DFT results

hydroxylated monoclinic HfO2(-111), with 2.3 terminal OH and 2.3 bridging OH per nm², surface Hf atom (bonded to 6 O, and to N of the adsorbate; 1.8 Å below the adsorbate-free surface's top heavy atom; one of 2 alike) beside reacted Zr(NMe2)4 (split into C6H18N3Zr (on Hf and O) and C2H7N (with H from the slab, with no bond to the surface)), coverage 0.76 per nm² / PBEsol ΔSCF on r2SCAN+rVV10 geometries (remark: its lab check passed, but had no case like this; its calibration, in a metal, may not carry over; other products may be lower; less sure for a transition metal in a compound) / core-level Hf 4f7/2 binding energy (from the vacuum level of the adsorbate-free surface, calibrated to one measured line): 20.90 eV
Ru substituting for Al at the Σ9 (221)[1-10] symmetric tilt grain boundary in CsCl-type RuAl, segregation site: Al, 1.7 Å from the GB plane, GB area per antisite atom 0.80 nm² / DFT-r2SCAN (remark: not checked against measurements) / segregation energy from a substitutional site in bulk RuAl (negative if bound): -0.12 eV
reaction Ta((CH3)3CN)(N(CH3)2)3* → Ta(CH3C(CH2)(CH3)N)(N(CH3)2)3* + H* on Al-terminated Al3Ta(110) / rev-vdW-DF2 (remark: this method puts whole depositions too far uphill) / reaction energy (each species adsorbed separately): 0.17 eV
gas-phase ion-pair formation e⁻ + TeEtF → TeF⁻ + C2H5⁺ + e⁻ / r2SCAN-D4//ωB97X-D3(BJ) (remark: not checked against measurements) / thermochemical threshold energy at 0 K: 8.27 eV
gas-phase dissociative ionization e⁻ + Si(OH)(OtBu)2 → Si(OtBu)2⁺ + OH + 2 e⁻ / PBE0-D3(BJ)//ωB97X-D3(BJ) (remark: not checked against measurements) / thermochemical threshold energy at 0 K: 11.19 eV
gas-phase reaction e + AlCl2(PH3) → AlCl(PH3) + Cl⁺ + 2e / PBE0-D3(BJ)//ωB97X-D3(BJ) (remark: not checked against measurements) / thermochemical threshold energy at 0 K: 16.53 eV
clean Ru(0001), reaction [C2H3O2]* + AlMe3 → Me* + [C2H3O2]AlMe2* (AlMe3 = trimethylaluminium) at a full inhibitor layer of acetic acid (bound by AcOH → C2H3O2* + ½ H2; 7.6 per nm²), supercell area 1.57 nm², p_gas = 10 Pa / transition-state theory on r2SCAN+rVV10 (remark: not checked against measurements; with estimated vibrations) / Arrhenius activation energy of the reaction from the adsorbed state (250 °C): 1.59 eV / log10 of the prefactor of the reaction from the adsorbed state in s⁻¹ (250 °C): 13.1 / log10 of the rate constant of the reaction from the adsorbed state in s⁻¹ (250 °C): -2.2 / log10 of the forward rate per site in s⁻¹, ignoring the reverse reaction (250 °C): -8.1
the gas-phase ion-pair formation e⁻ + SiMe(OMe)3 → SiMe(OMe)2⁺ + OCH3⁻ + e⁻ / r2SCAN-D4//ωB97X-D3(BJ) (remark: not checked against measurements) / thermochemical threshold energy at 0 K: 9.57 eV
Heusler YAg2In / PBEsol + Boltzmann transport with electron-phonon scattering (remark: the same calculation in r2SCAN missed its lab check) / phonon-limited resistivity at 295 K: 20.0 μΩ cm / electron mean free path at 295 K, as ρλ over the phonon-limited resistivity: 7.76 nm
a single Ru adatom on two layers of pseudomorphic Ru on Cu(111) / transition-state theory on r2SCAN+rVV10 (remark: not checked against measurements; the adatom is partly embedded, or the surface buckles under it; probably depends on the cell's size; functionals disagree on its spin; the slab's magnetism may be an artefact; the added element's arrangement is assumed; the prefactor is assumed, and may be tenfold off) / rate per path of hopping in the easiest direction (25 °C): 480000 s⁻¹ / rate per path of hopping in the easiest direction (100 °C): 1.6e+07 s⁻¹ / rate per path of hopping in the easiest direction (250 °C): 9.6e+08 s⁻¹ / rate per path of hopping in the easiest direction (400 °C): 9.9e+09 s⁻¹
amorphous SiO2 with 4.1 OH per nm², Si atom (in Cl2HSi; bonded to H and 2 Cl, and to O of the surface) of the adsorbed product of the step O-H* + SiHCl3 → O-SiHCl2* + HCl, coverage 0.69 per nm² / r2SCAN ΔSCF on r2SCAN+rVV10 geometries (remark: not checked against measurements; one small patch, and a learned potential made the glass; the surface is metastable, as it has a lower form; the product may have lower forms) / core-level Si 2p3/2 binding-energy shift (relative to Si bonded to H and 3 Cl in gaseous SiHCl3): -0.48 eV / initial-state part of the Si 2p3/2 shift (relative to Si bonded to H and 3 Cl in gaseous SiHCl3): 0.00 eV / final-state (screening) part of the Si 2p3/2 shift (relative to Si bonded to H and 3 Cl in gaseous SiHCl3): -0.48 eV
the first intermediate in the aqueous cleavage of the B-O bond of B(OH)F-OSi(OH)3 (a cluster model of borosilicate glass) by water (helped by H3PO4), 3 further explicit waters, etchant at 1 mol/L, associative path; at this point: adduct / B3LYP-D4/C-PCM / B-O distance (bond to the leaving group): 1.427 Å